When an isolated system of one neutral chlorine atom and one neutral germanium atom (lowest electronic state located, positive if the negative end points away from Ge) is calculated with scalar-relativistic r2SCAN, the μ(R = 0.2 Å) is -0.12 D, the μ(R = 0.25 Å) is -1.08 D, the μ(R = 0.3 Å) is -2.46 D, the μ(R = 0.35 Å) is -4.62 D, the μ(R = 0.4 Å) is -4.00 D and the μ(R = 0.45 Å) is -4.80 D. When W at the Σ13 (431)[-111] symmetric tilt grain boundary in bcc Mo (0.99 solute atoms per nm²) is calculated with PBEsol (remark: the same calculation in r2SCAN missed its lab check; the solute's site lies off the boundary plane), the energy change on moving the solute from its most stable bulk Mo site to the most stable segregation site (negative if bound) is 0.02 eV. We ran ωB97M-V//ωB97X-D3(BJ) on the ionizing collision of an electron with a free COBr molecule producing CBr + O⁺ + 2e (remark: not checked against measurements; unsure, as CCSD(T) disagrees) and found that its 0 K thermochemical threshold energy is 21.45 eV. When the reaction N-H* + Hf(NMe2)4 → N-Hf(NMe2)3* + HNMe2 (Hf(NMe2)4 = tetrakis(dimethylamido)hafnium) at a full inhibitor layer of butanal (bound by butanal → C4H8O*; 0.9 per nm²) on amorphous Si3N4 with 4.3 NH2 and 4.3 NH per nm² (1.16 nm² cell, gas at 10 Pa) is calculated with transition-state theory on r2SCAN+rVV10 (remark: not checked against measurements; its edge-sharing tetrahedra may be unusually reactive; one patch of a glass that a learned potential made; the slab has a lower form; with estimated vibrations), the Arrhenius activation energy for reaction from the adsorbed state (250 °C) is 0.26 eV, the lg(A/s⁻¹) for the forward reaction of the adsorbed reactant, T = 250 °C is 13.1, the log10 k_fwd (k_fwd in s⁻¹, adsorbed reactant) at 250 °C is 10.6, the lg(k_rev/s⁻¹), T = 250 °C is 12.2 and the log10 of the reaction probability per impingement at T = 250 °C is -2.8. We ran PBEsol + Landauer transport on the Si-terminated fluorite CoSi2(111) / 3.3 F atoms per nm² / Si-terminated fluorite CoSi2(111) junction (listed from the bottom up, close-packed rows parallel, the two leads aligned) (remark: the same calculation in r2SCAN missed its lab check on sharp joins of pure metals; an idealized interface; may not be converged) and found that its specific resistance is 1.23 fΩ m², its average reflection probability R is 50.7 % and its ballistic Landauer conductance per unit area is 0.4125 ×10¹⁵ S/m². When the etch step *AgF + *F → AgF2(g) (the Ag is an adatom, and takes F from the terrace) on F-covered Ag(111) (3.5 F atoms per nm² on the terrace) (1.15 nm² slab cell) is calculated with r2SCAN+rVV10 (remark: the open-shell product is less sure), the ZPE(separated products) − ZPE(reactants) is 0.01 eV. When CH₃NH* → CH₃* + NH* on Ru(101̄1) is calculated with rev-vdW-DF2 (remark: not checked against measurements), the ΔEr (each adsorbed species calculated separately) is -1.00 eV. When an isolated slab with 2 metal-atom layers built from bulk ferroelectric Pca21 HfO₂ in the (001) orientation (polar along c, 1 F⁻_ads (positive face) and 1 F_O (negative face) per 26 Å² surface cell, polarity labels refer to the as-cut slab) is calculated with one-shot HSE06 on r2SCAN+rVV10 orbitals and geometries (remark: not checked against measurements; the film left that phase as it relaxed, and what it became depends on the search), the area-normalized excess energy ΔE/2A (average of both faces, relative to the crystal and free HF and H₂O at 0 K) is 0.822 J/m^2 and the excess energy over the bulk monoclinic (P21/c) polymorph and free HF and H₂O molecules at 0 K is 743.7 meV per cation.